Computed values

compound; symmetry; system; functional; remark; result; experimental value
willemite-II silicon nitride; I-43d; -; PBEsol; -; static εr 9.5; Si3N4 (amorphous): static permittivity = 7.5
AsSb3STe5; R3m; -; MACE-MPA-0+D3(BJ) (machine-learned potential); without LO-TO splitting; highest-frequency Γ mode without LO–TO splitting 219 cm^-1; -
TiYAl2O6; Imm2; -; PBE; -; θD from elastic constants 605.1 K; -
Al4TeSe2S; P3m1; +1.5% shear strain between [1-100] and [11-20]; PBE+D3(BJ); -; "nearest-neighbor distance averaged over all atoms 2.467 Å; min. S–1NN distance 2.371 Å; longest S bond length in the first coordination shell 2.385 Å"; -